Simulation summary

r²SCAN+rVV10 gives OH on an isolated h-BN monolayer (no support) (coverage 0.74 per nm², intact) a shortest bond length between an O atom of the adsorbate and an B atom of the surface of 1.53 Å and a maximum change in O–H bond length upon adsorption of -0.007 Å.